| Compound | Space group | System | Theory | Remark | Result | lab value |
|---|---|---|---|---|---|---|
| Y6Zn5Sn | Immm | - | HSE06 | - | density of states within about 0.4 eV of the Fermi level 0.547 states/eV per atom | - |
| Sr3Ni4Sb4 | I-42m | Ca substituting for Sr, 1 in 9 | HSEsol | - | density of states within about 0.4 eV of the Fermi level 0.395 states/eV per atom | - |
| ordered Hf0.5Zr0.5Ir2Zn | No. 123 | - | r²SCAN+SOC | doubtful | density of states within about 0.4 eV of the Fermi level 0.174 states/eV per atom | - |
| Fe5Sn3 | Cmmm | - | r²SCAN | - | density of states within about 0.4 eV of the Fermi level 0.684 states/eV per atom; spin polarisation near the Fermi level -60.59 %; largest spin moment on one atom 2.912 μB | Fe5Sn3 (B8_2, P63/mmc): ordered moment = 2.1 μB (for Fe, 77 K) |
| Mg2Pt5Au | No. 55 | point defect Au_Pt× (site 2 of 3), 32 atoms/cell | r²SCAN+D3(BJ)-ATM+SOC | - | density of states within about 0.4 eV of the Fermi level 0.691 states/eV per atom | - |
| Cu3Sn | No. 194 | point defect Pt_Cu, with 16.7% platinum | PBEsol | - | density of states within about 0.4 eV of the Fermi level 0.347 states/eV per atom | - |
| Mo3VSe8 | No. 25 | point defect S_Se (site 2 of 4), with 12.5% sulfur | GFN1-xTB (tight binding) | doubtful: it relaxed to a cell whose proportions differ from the given one's by over 8% | density of states within about 0.4 eV of the Fermi level 0.568 states/eV per atom | - |
| NiBi3 | No. 62 | - | HISS | - | density of states within about 0.4 eV of the Fermi level 0.384 states/eV per atom | - |
| Al4NPAs2 | No. 25 | point defect S_N, 1-in-4 replacement | OFR2 | - | density of states within about 0.4 eV of the Fermi level 0.091 states/eV per atom | - |
| SrZn4Ge3 | P4/mmm | neutral Sr vacancy, 32-atom cell | r²SCAN | - | density of states within about 0.4 eV of the Fermi level 0.234 states/eV per atom | - |
| GdCoC | No. 131 | - | PBEsol | - | density of states within about 0.4 eV of the Fermi level 0.747 states/eV per atom; spin polarisation near the Fermi level 18.05 %; largest spin moment on one atom 6.909 μB | - |
| C14 TiZn2 | P63/mmc | Ni substituting for Zn (12-fold site), 1 in 24 | PBEsol | - | density of states within about 0.4 eV of the Fermi level 0.730 states/eV per atom; spin polarisation near the Fermi level -7.95 %; net spin moment of the cell 14.3 μB; largest spin moment on one atom 1.026 μB | - |
| LaPdZn | No. 62 | - | r²SCAN+SOC | - | density of states within about 0.4 eV of the Fermi level 0.631 states/eV per atom | - |
| ScIrRh6 | No. 225 | point defect Lu_Sc, 1-in-4 replacement | HSE06 | - | density of states within about 0.4 eV of the Fermi level 0.616 states/eV per atom | - |
| Pd9NiSn2 | No. 123 | point defect Cd_Pd (site 2 of 4), with 5.56% cadmium | PBEsol | - | density of states within about 0.4 eV of the Fermi level 0.924 states/eV per atom; spin polarisation near the Fermi level -25.78 %; largest spin moment on one atom 0.734 μB | - |
| ordered W0.0625Mo0.9375 | No. 65 | - | optPBE-vdW | - | density of states within about 0.4 eV of the Fermi level 0.673 states/eV per atom | - |
| ScZr4Se8 | No. 166 | point defect v_Se× (4-fold site), 26 atoms/cell | LDA | - | density of states within about 0.4 eV of the Fermi level 0.490 states/eV per atom | - |
| ordered ZrPtS0.5Se3.5 | No. 156 | point defect Sb_Se (site 3 of 7), 1-in-21 replacement | optB88-vdW | - | density of states within about 0.4 eV of the Fermi level 0.241 states/eV per atom | - |
| HfCoSi | No. 129 | point defect v_Hf×, 24 atoms/cell | LDA | - | density of states within about 0.4 eV of the Fermi level 0.701 states/eV per atom | - |
| Ag12Zn3Ga | No. 123 | - | HSE12s | - | density of states within about 0.4 eV of the Fermi level 0.250 states/eV per atom | - |
| Ti2ZnN MAX phase | - | - | OFR2 | - | density of states within about 0.4 eV of the Fermi level 0.523 states/eV per atom | - |
| BaSrMn2O5 | No. 123 | point defect Zn_Mn, 1-in-8 replacement | r²SCAN+rVV10 | not the ground state | density of states within about 0.4 eV of the Fermi level 0.145 states/eV per atom; spin polarisation near the Fermi level 99.24 %; net spin moment of the cell 27 μB; largest spin moment on one atom 3.419 μB | - |
| Au4In3Sn3 | No. 156 | point defect Ag_Au (site 1 of 4), 1-in-12 replacement | optB88-vdW | - | density of states within about 0.4 eV of the Fermi level 0.374 states/eV per atom | - |
| delta-Al3Ni2 | - | point defect Pt_Al (6-fold site), 1-in-18 replacement | HSE06 | - | density of states within about 0.4 eV of the Fermi level 0.288 states/eV per atom | - |